## solid Nb2(OiPr)8(OMe)2, molecular crystal, space group P-1, 1 formula unit per primitive cell, hypothetical packing copied from the Ta analogue
rev-vdW-DF2 results
mean Nb–O bond distance: 1.999 Å
average Nb-Nb separation across bridges: 3.501 Å
smallest intermolecular C–H separation: 2.82 Å
nearest H–H distance between neighbouring molecules: 2.26 Å
nearest C–C distance between neighbouring molecules: 3.73 Å